We ran r2SCAN on the (001) surface of Ca2Pd2Au3 (C2/m) (19.2 Å film) and found that its mean nearest-neighbour (NN) spacing is 2.753 angstrom, its separation of the film's two opposite outermost atomic planes is 18.46 angstrom and its smallest interatomic separation is 2.701 angstrom. When the (11-20) surface of Ti4AuAsN2 (P-6m2) (6.1 Å film) is calculated with r2SCAN, the mean nearest-neighbour (NN) spacing is 2.138 angstrom, the separation of the film's two opposite outermost atomic planes is 5.591 angstrom and the smallest interatomic separation is 1.918 angstrom.